First-principles data

Calculations on Fe3Pd4 (C2/m, monoclinic) with r²SCAN yield a bulk modulus B0 of 176 GPa. With the study of doping limits (r²SCAN, against HSE06's band edges), we obtain for ZnSb2O4 (P42/mbc) an EC − EF at the n-type doping limit of 0.39 eV and a VBM-referenced Fermi energy at the hole-doping limit of 1.37 eV. With r²SCAN, we obtain for CoF48Na8Ni8Tl7(111) surface (P312, trigonal) (remark: may be polar) a surface energy per unit area of 0.5 J/m². Calculations on α-Ta with r²SCAN yield a shear modulus of elasticity of 67 GPa and an E-modulus of 181 GPa. In the lab, Ta (Im-3m) shows a shear modulus of 70 GPa and a Young's modulus of 185.7 GPa (isotropic).